Q: What does DFT-PBEsol give for Ni segregated to a substitutional site at the Σ5 (210)[001] STGB in fcc Cu (one Ni atom per 0.14 nm² of boundary, pulled along its normal at 0 K with the lateral lattice held, 30-site bicrystal 3.6 Å across at its narrowest with boundaries 12 Å apart, strain counted from the clean bicrystal's length, tension positive) (remark: the boundary hardly binds this guest, so it's unlikely to reach this coverage)?
A: The σ_n at ε = 18% is 20.4 GPa and the σ_n at ε = 18.75% is 20.7 GPa.

Q: What does RPBE//r2SCAN+rVV10 give for the reaction GeH2(g) + Cl* → GeH2Cl* (insertion in a surface bond) at a surface Si atom on Cl-terminated Si(111) (1.15 nm² cell) (remark: not checked against measurements; the saddle covers only part of the step; the saddle may be that of another motion)?
A: The activation energy from the adsorbed state is 0.65 eV, the relative energy of the TS (separated reactants = 0) is 0.71 eV, the activation barrier for the reverse reaction is 1.79 eV and the overall energy barrier (largest rise from any state to a subsequent one) is 0.72 eV.

Task: estimate the rev-vdW-DF2//r2SCAN+rVV10 result for the reaction LaCl3(NH3)* + NH3(g) → LaCl3(NH3)2* at a top La atom (originally bonded to 6 O) on clean (0001) face of hexagonal-phase La2O3 (1.20 nm² cell) (remark: not checked against measurements; a state may be metastable).
Answer: ΔE of ligand uptake -0.34 eV

Task: estimate the rev-vdW-DF2 result for the surface reaction MoO2Cl2(ads) + B(ads) → MoO2Cl(ads) + BCl(ads) on Mo(321) bearing 16.2 preadsorbed B per nm² (1.11 nm² cell) (remark: this method missed its lab check on clean surfaces' barriers; the barrier may be far too high, as the path may not begin at the reactant's lowest pose; the surface itself rearranges; the layer rearranges into a higher form than its reference, and a lower one may exist; the search may have missed a lower arrangement of the layer; the clean surface's value is doubtful).
Answer: transition-state energy relative to that on the clean surface, both referenced to the gas phase 3.12 eV

Q: What does DFT (r2SCAN) give for heavily beryllium-doped 3C-SiC (F-43m, doping concentration 3.0×10²¹ cm⁻³, 6.25% Si-site substitution) (periodic array of neutral dopants, at the undoped r2SCAN lattice, site symmetry -43m, no spin-orbit coupling) (remark: the same calculation in HSE06 missed its lab check; another form is close in energy, and other methods may prefer it)?
A: The computed doping-induced band gap change between the host-like band edges is -0.024 eV.

Task: estimate the PBEsol ΔSCF on HSE06 geometries result for an O atom (bonded to 2 Si at 1.62 to 1.65 Å with an angle of 140°; 4.4 Å from the defect's centre; 0.6 Å into the amorphous SiO2 from the Si/SiO2 interface at the channel's lower face) at interstitial H (charge -1; 0.6 Å into the amorphous SiO2 from the SiO2/HfO2 interface nearest the channel's lower face) in a stack of HfO2 on SiO2/Si(110) (remark: atoms' shifts narrowly missed their lab check; one small model of the interface).
Answer: O 1s core-level shift (CLS) referenced to the same atom in the defect-free cell -0.12 eV, O 1s core-level shift in the initial-state approximation, with respect to the same atom in the absence of the defect -0.13 eV and final-state term of ΔE_B(O 1s) relative to the same atom in the defect-free model 0.01 eV

Q: What does LAK on r2SCAN geometries give for an H atom (neighbours Zn at 1.74 Å (which has 4 O), Zn at 1.76 Å (4 O); nearest O at 2.64 and 2.65 Å) at an O vacancy with one H 2.3 Å away (charge -1; as H on metal; the missing O was bonded to 2 Ga and 1 Zn; the metals nearest to the vacant site are Ga at 1.6 Å, Ga at 1.8 Å, Zn at 2.5 Å, Zn at 2.9 Å and Zn at 3.3 Å) in a-GaZnO (Ga:Zn = 1:5) (remark: such values missed their lab check, which had only other elements; a learned potential made the glass; metals trap two of the electrons, and in HSE06 such forms are almost never as stable as charge +1)?
A: The quadrupolar coupling C_Q(²H) is 0.062 MHz and the quadrupolar asymmetry is 0.07.

Task: estimate the hybrid DFT (HSE06) result for near-interfacial arsenic vacancy in the HfO2/GaAs(110) system (7.1 Å into the GaAs from interface 1, the upper (110) face of GaAs against HfO2, at a site bonded to 4 Ga) (remark: one site in one model; a metastable level; the defect moves or rebonds away from this site; this method missed its lab check).
Answer: (-2/-3) charge transition level above the VBM of GaAs 0.71 eV, E_c − E(-2/-3), GaAs 0.54 eV, thermodynamic transition level ε(-2/-3) relative to the valence band maximum of amorphous HfO2 4.11 eV and E_CBM(a-HfO2) − ε(-2/-3) 1.44 eV